| Formula | System | Functional | Remark | ¹⁷O NMR quadrupolar coupling parameter C_Q [MHz] |
|---|---|---|---|---|
| amorphous In-Ga-Zn oxide (In:Ga:Zn = 1:1:4) | O atom (bonded to 1 Ga and 3 Zn; 3.16 Å from the defect) at an O vacancy (charge +2; the missing O was bonded to 2 Ga and 1 Zn; nearest metals Zn at 2.6 Å, Ga at 3.0 Å, Zn at 3.1 Å, Ga at 3.1 Å and In at 3.1 Å) | HSE06 on r²SCAN geometries | such values missed their lab check; a learned potential made the glass; includes a lasting rearrangement of the glass | -3.99 |